Computed values

## bare TiN(100), surface Ti atom (bonded to 5 N, and to Br of the adsorbate; level with the adsorbate-free surface's top heavy atom) beside reacted HBr (split into Br (on Ti) and H (on Ti)), coverage 0.86 per nm²
RPBE ΔSCF on r2SCAN+rVV10 geometries results
remark: its lab check passed, but had no case like this; other products may be lower
core-level Ti 2p3/2 binding-energy shift (relative to the substrate's own line): 0.38 eV